{"compound": "copper molybdate-III", "space_group": "P1̄", "method": "PBE0", "remark": "not the ground state", "computed widest gap near the Fermi level [eV]": 3.480, "computed gap between filled and empty levels [eV]": 3.480, "largest spin moment on one atom [μB]": 0.771}
{"compound": "ordered Sn₀.₃₇₅Si₀.₆₂₅", "space_group": "I4̄2m", "system": "Ge_{Sn} center (site 1 of 2), 1-in-15 replacement", "method": "RS-DDH", "computed widest gap near the Fermi level [eV]": 0.894, "computed gap between filled and empty levels [eV]": 0.894}
{"compound": "Pb₂Cd₂S₃Se", "space_group": "R3̄m", "system": "Te_{Se} center, 1-in-4 replacement", "method": "GGA-PBEsol", "computed widest gap near the Fermi level [eV]": 0.423, "computed gap between filled and empty levels [eV]": 0.423}
{"compound": "clinopyroxene CaZnGe₂O₆", "space_group": "C2/c", "method": "DD-RSH-CAM", "computed widest gap near the Fermi level [eV]": 6.456, "computed gap between filled and empty levels [eV]": 6.456}
{"compound": "K2As3", "space_group": "Fmmm", "system": "Rb substituting for K (8-fold site), 1 in 12", "method": "DD-RSH-CAM", "computed widest gap near the Fermi level [eV]": 1.259, "computed gap between filled and empty levels [eV]": 1.259}
{"compound": "WMo₃S₆Se₂", "space_group": "Imm2", "system": "neutral S_{Se} center, cell size N_atoms = 24", "method": "HISS", "computed widest gap near the Fermi level [eV]": 1.183, "computed gap between filled and empty levels [eV]": 1.183}
{"compound": "AgBC4N4", "space_group": "P-43m", "system": "Al substituting for C, 1 in 16", "method": "DD-RSH-CAM", "remark": "doubtful", "computed widest gap near the Fermi level [eV]": 4.986}
{"compound": "Ge₂As₂Te₅", "space_group": "P3̄m1", "system": "Bi_{As} center, 1-in-8 replacement", "method": "SOGGA", "computed widest gap near the Fermi level [eV]": 0.274, "computed gap between filled and empty levels [eV]": 0.274}